LiSc2BeC4 in Immm, orthorhombic by r2SCAN -> E_f -0.19 eV atom⁻¹
SrLaI4 in C2/c by r2SCAN+rVV10 -> E_f -1.79 eV atom⁻¹
Ru2Al3 in I4/mmm, tetragonal by r2SCAN -> E_f -0.77 eV atom⁻¹
Li3AlF6 (lithium hexafluoroaluminate) in C2, monoclinic by r2SCAN -> E_f -3.44 eV atom⁻¹ [experiment: Li3AlF6 (rhomb): formation enthalpy -3376.5 kJ/mol (298 K)]